{"compound": "CaTiF6 (calcium titanium fluoride)", "space_group": "Fm-3m", "system": "(001) surface, t_film = 16.5 Å", "method": "DFT (PBEsol)", "ionization energy [eV]": 9.41}
{"compound": "MgTaRuCo intermetallic", "space_group": "F-43m", "system": "Co_Mg⁰ center, 32 atoms per supercell", "method": "rVV10", "density of states within about 0.4 eV of the Fermi level [states/eV per atom]": 0.423, "spin polarisation near the Fermi level [%]": -12.99, "net spin moment of the cell [μB]": 2.982, "largest spin moment on one atom [μB]": 1.724}
{"compound": "Co8N (cobalt nitride)", "space_group": "Fm-3m", "system": "(111) surface, t_film = 12.3 Å", "method": "DFT (PBEsol)", "calculated band gap [eV]": 0.00}
{"compound": "Y3Sc2GaSe6 (yttrium scandium gallium selenide)", "space_group": "Cm", "method": "MACE-MPA-0 (machine-learned potential)", "volume [Å³ per atom]": 23.4}